Calculated properties

Calculations on Ti4C2SbAs [P-6m2, No. 187] with r2SCAN yield an average QTAIM charge of Ti of 1.55 e, an average QTAIM charge of C of -2.05 e, an average QTAIM charge of Sb of -0.90 e and an average QTAIM charge of As of -1.19 e.
Calculations on Ba2Si [Pnma, No. 62] with r2SCAN yield an average QTAIM charge of Ba of 1.09 e and an average QTAIM charge of Si of -2.18 e.
With r2SCAN, we obtain for Sc2CoGa2 [C2/m, No. 12] an average QTAIM charge of Sc of 1.52 e, an average QTAIM charge of Co of -1.09 e and an average QTAIM charge of Ga of -0.98 e.
Calculations on La6Al2CO [Fm-3m] with r2SCAN yield an average QTAIM charge of La of 1.21 e, an average QTAIM charge of Al of -1.86 e, an average QTAIM charge of C of -2.07 e and an average QTAIM charge of O of -1.48 e.
Calculations on Pr3OsO7 [Cmcm, No. 63] with r2SCAN yield an average QTAIM charge of Pr of 2.23 e, an average QTAIM charge of Os of 2.33 e and an average QTAIM charge of O of -1.29 e.
Calculations on C14H11N5 [P-1, No. 2] with r2SCAN+rVV10 yield an average QTAIM charge of C of 0.40 e, an average QTAIM charge of H of 0.08 e and an average QTAIM charge of N of -1.29 e.
With r2SCAN, we obtain for β-quartz-type BeF2 an average QTAIM charge of Be of 1.79 e and an average QTAIM charge of F of -0.90 e.
Calculations on AlPSe3 [C2/m] with r2SCAN+rVV10 yield an average QTAIM charge of Al of 2.23 e, an average QTAIM charge of P of 0.35 e and an average QTAIM charge of Se of -0.86 e.
Calculations on BiMgO3 [R-3] with r2SCAN yield an average QTAIM charge of Bi of 2.28 e, an average QTAIM charge of Mg of 1.75 e and an average QTAIM charge of O of -1.34 e.
Calculations on Ba3AlS4Cl [Pnma] with r2SCAN+rVV10 yield an average QTAIM charge of Ba of 1.52 e, an average QTAIM charge of Al of 2.35 e, an average QTAIM charge of S of -1.52 e and an average QTAIM charge of Cl of -0.84 e.
With r2SCAN, we obtain for ScFeAl [Imma, No. 74] an average QTAIM charge of Sc of 1.44 e, an average QTAIM charge of Fe of -1.40 e and an average QTAIM charge of Al of -0.04 e.
Calculations on Y2RuAu [P4/mmm, No. 123] with r2SCAN yield an average QTAIM charge of Y of 1.62 e, an average QTAIM charge of Ru of -1.62 e and an average QTAIM charge of Au of -1.63 e.
With r2SCAN+rVV10, we obtain for C14N4Cl4F6 [P-1, No. 2] an average QTAIM charge of C of 0.67 e, an average QTAIM charge of N of -1.23 e, an average QTAIM charge of Cl of -0.12 e and an average QTAIM charge of F of -0.67 e.
With r2SCAN, we obtain for Cr4Rh5Ir4 [I4/m, No. 87] an average QTAIM charge of Cr of 0.98 e, an average QTAIM charge of Rh of -0.35 e and an average QTAIM charge of Ir of -0.53 e.
With r2SCAN+U, we obtain for Ba3V(BO3)3 [R-3, No. 148] an average QTAIM charge of Ba of 1.62 e, an average QTAIM charge of V of 2.02 e, an average QTAIM charge of B of 2.39 e and an average QTAIM charge of O of -1.56 e.
With r2SCAN, we obtain for NdTiGe [P4/nmm, No. 129] an average QTAIM charge of Nd of 1.19 e, an average QTAIM charge of Ti of 0.90 e and an average QTAIM charge of Ge of -2.09 e.
Calculations on Pt2AgIn [Cmmm, No. 65] with r2SCAN yield an average QTAIM charge of Pt of -0.56 e, an average QTAIM charge of Ag of 0.20 e and an average QTAIM charge of In of 0.92 e.
Calculations on C14H10O4Sn [P-1, No. 2] with r2SCAN+rVV10 yield an average QTAIM charge of Sn of 1.43 e, an average QTAIM charge of H of 0.07 e, an average QTAIM charge of C of 0.20 e and an average QTAIM charge of O of -1.23 e.
Calculations on Hf2Ti3Fe2 [C2/m, No. 12] with r2SCAN yield an average QTAIM charge of Hf of 0.67 e, an average QTAIM charge of Ti of 0.90 e and an average QTAIM charge of Fe of -2.03 e.
With r2SCAN, we obtain for Ca2BiZnO5 [Cmc21] an average QTAIM charge of Ca of 1.58 e, an average QTAIM charge of Bi of 2.06 e, an average QTAIM charge of Zn of 1.27 e and an average QTAIM charge of O of -1.30 e.
Calculations on Ni5Ag3 [Cmmm] with r2SCAN yield an average QTAIM charge of Ni of 0.07 e and an average QTAIM charge of Ag of -0.11 e.
Calculations on RuZn2 [I41/amd, No. 141] with r2SCAN yield an average QTAIM charge of Ru of -0.40 e and an average QTAIM charge of Zn of 0.20 e.
With r2SCAN+rVV10, we obtain for C12H8Cl2N4Ni [P21/c] an average QTAIM charge of Ni of 1.17 e, an average QTAIM charge of C of 0.36 e, an average QTAIM charge of N of -1.28 e, an average QTAIM charge of H of 0.12 e and an average QTAIM charge of Cl of -0.65 e.
With r2SCAN+U, we obtain for Li3Ni2CoO6 [C2/m, No. 12] an average QTAIM charge of Li of 0.90 e, an average QTAIM charge of Ni of 1.43 e, an average QTAIM charge of Co of 1.49 e and an average QTAIM charge of O of -1.18 e.
Calculations on La3MnWO6S3 [P63/m, No. 176] with r2SCAN yield an average QTAIM charge of La of 2.15 e, an average QTAIM charge of Mn of 1.29 e, an average QTAIM charge of W of 3.06 e, an average QTAIM charge of O of -1.24 e and an average QTAIM charge of S of -1.11 e.
Calculations on Ag5(AsO4)F2 [Amm2, No. 38] with r2SCAN yield an average QTAIM charge of Ag of 0.70 e, an average QTAIM charge of As of 2.78 e, an average QTAIM charge of O of -1.19 e and an average QTAIM charge of F of -0.75 e.
Calculations on Ca2Pd3Al9 [Cmcm, No. 63] with r2SCAN yield an average QTAIM charge of Ca of 1.27 e, an average QTAIM charge of Pd of -3.51 e and an average QTAIM charge of Al of 0.89 e.
With r2SCAN+rVV10, we obtain for AgSeS2O8 [C2/m, No. 12] an average QTAIM charge of Ag of 0.82 e, an average QTAIM charge of Se of 1.60 e, an average QTAIM charge of S of 3.99 e and an average QTAIM charge of O of -1.30 e.
With r2SCAN, we obtain for V6CrAl [Pm-3, No. 200] an average QTAIM charge of V of 0.21 e, an average QTAIM charge of Cr of -0.77 e and an average QTAIM charge of Al of -0.48 e.
With r2SCAN, we obtain for CaFe2O4-type BaEr2O4 an average QTAIM charge of Ba of 1.51 e, an average QTAIM charge of Er of 2.15 e and an average QTAIM charge of O of -1.45 e.
With r2SCAN, we obtain for CaLaPt2 [Fm-3m, No. 225] an average QTAIM charge of Ca of 1.37 e, an average QTAIM charge of La of 1.55 e and an average QTAIM charge of Pt of -1.46 e.
With r2SCAN, we obtain for Sc6AsP3 [P21/m] an average QTAIM charge of Sc of 1.44 e, an average QTAIM charge of As of -2.04 e and an average QTAIM charge of P of -2.19 e.